(0001)-oriented Re₂N surface in No. 194 by PBEsol => E_vac − EF 5.81 eV
(211̄)-oriented HfZr₄O surface in No. 15 by r²SCAN+rVV10 => E_vac − EF 3.41 eV
(011̄2)-oriented Sc₂TiN₃ surface in No. 164 by r²SCAN+rVV10 => E_vac − EF 2.52 eV
(211)-oriented Pd₄CdSi₂ surface in No. 136 by r2SCAN => E_vac − EF 4.71 eV